Calculated properties

We ran DFT-r2SCAN on the XPS Sb 3d signal of orthorhombic InSbS$_3$ (Pnma, no. 62) (reference: antimony, in space group 166) and found that its VBM-referenced binding energy (BE) is 528.55 eV, its ΔBE is 0.35 eV, its initial-state component of the XPS chemical shift is -0.50 eV and its relaxation contribution to the binding energy shift is 0.86 eV.
We ran DFT-HSE06 on the XPS Ru 3d5/2 signal of orthorhombic Y$_3$RuO$_7$ (C222$_1$, no. 20) and found that its VBM-referenced binding energy (BE) is 280.50 eV.